At the HSE06@PBE level, the (110) facet of Rb$_2$ClI [P4/mmm, no. 123] (5.8 Å film) shows a calculated electronic band gap of 4.64 eV.

At the r2SCAN level, Ga4AlSbAs4 [Cm] shows a V/N of 23.9 Å³/atom.

According to PET-OMat-S (machine-learned potential), the (010) facet of yttrium lead vanadium oxide (YPb$_2$VO$_6$) [Amm2, no. 38] (12.4 Å film) has a surface energy γ of 0.53 J/m^2.

In experiments on SiC (F-43m), a = 4.348 Å (cubic) and the density is 3.217 g/cm³ (β, zincblende, x-ray). At the r2SCAN level, 3C-SiC [F$\bar{4}$3m, no. 216] shows an a-axis length of 4.355 Å, a mass density of 3.224 g/cm^3, an average nearest-neighbor distance ⟨d$_{NN}$⟩ of 1.886 Å and an average bond length from Si to its 4 closest atoms of 1.886 Å.

At the HSE06@PBE level, InBPSb [P3m1] shows a calculated electronic band gap of 0.88 eV.

At the PBEsol level, the (11$\bar{2}$0) facet of Ga$_2$NP [P3m1, no. 156] (7.0 Å film) shows an E$_{vac}$ − E$_{VBM}$ of 5.33 eV.

At the r2SCAN level, the (110) facet of L10 CoPt (7.6 Å film) shows a D(E) averaged from about 0.2 eV below to about 0.2 eV above E$_F$ of 1.017 states/eV per atom, a DOS spin polarization near E$_F$ of -60.78 % and a largest atomic spin magnetic moment of 2.274 Bohr magnetons.

At the r2SCAN level, the (100) facet of FeB-type TiSi [Pnma, no. 62] (9.8 Å film) shows a surface energy γ of 2.47 J/m^2.